formula  symmetry  system  method  remark  result
CaLaGa₄  F4̄3m  -  HSE  -  lowest zone-center optical phonon frequency (negative if imaginary) 97.78 cm-1
Ta₂Mo₈AlNi  P1̄  -  PET-OMat-S (machine-learned potential)  -  lowest zone-center optical phonon frequency (negative if imaginary) 93.91 cm-1
Co₅Fe₂  C2/m  -  SevenNet-0 (machine-learned potential)  -  lowest zone-center optical phonon frequency (negative if imaginary) 111.7 cm-1
CrFCl₂  Immm  -  vdW-DF-C09  -  lowest zone-center optical phonon frequency (negative if imaginary) 133.3 cm-1
VNi₃Se₄  P4̄2m  -  PET-OMat-S (machine-learned potential)  -  lowest zone-center optical phonon frequency (negative if imaginary) 57.41 cm-1
Sr₂CuN₂O₈  C2/m  -  MACE-MPA-0 (machine-learned potential)  -  lowest zone-center optical phonon frequency (negative if imaginary) 70.49 cm-1
TaPd₂Au  I4/mmm  -  GGA-PBEsol  -  lowest zone-center optical phonon frequency (negative if imaginary) 114.7 cm-1
Cr₃Al₂Ga₂  Cmmm  -  PET-OMat-S (machine-learned potential)  -  lowest zone-center optical phonon frequency (negative if imaginary) 57.44 cm-1
hexalithium uranate (Li₆UO₆)  R3̄m  +3% biaxial strain parallel to (0001)  r²SCAN  -  lowest zone-center optical phonon frequency (negative if imaginary) 81.22 cm-1; relative permittivity εr (electronic contribution, averaged over directions) 3.024; directionally averaged long-wavelength refractive index 1.739; ne − no -0.082
CeIrGa₃  I4mm  -  SevenNet-0 (machine-learned potential)  doubtful: it relaxed to a cell whose proportions differ from the given one's by over 8%  lowest zone-center optical phonon frequency (negative if imaginary) 61.27 cm-1
BaHgZn2  R3m  -  PET-MAD-S 1.6 (machine-learned potential)  -  lowest zone-center optical phonon frequency (negative if imaginary) 61.45 cm-1
SrCu₄Ge₃  P4/mmm  -  GGA-PBEsol  -  lowest zone-center optical phonon frequency (negative if imaginary) 26.60 cm-1
Ti₃TaCo₄Al₄  Pmm2  -  PET-OMat-S (machine-learned potential)  -  lowest zone-center optical phonon frequency (negative if imaginary) 78.98 cm-1
Zr₂Co₂Cu  C2/c  -  GGA-PBEsol  -  lowest zone-center optical phonon frequency (negative if imaginary) 95.56 cm-1
Cd₂PbSiP₄  I4̄2m  -  PET-OMat-S (machine-learned potential)  -  lowest zone-center optical phonon frequency (negative if imaginary) 59.25 cm-1
Hf₃Co₂Ni₃  P6̄2m  -  SevenNet-0 (machine-learned potential)  doubtful: it relaxed to a cell whose proportions differ from the given one's by over 8%  lowest zone-center optical phonon frequency (negative if imaginary) 77.41 cm-1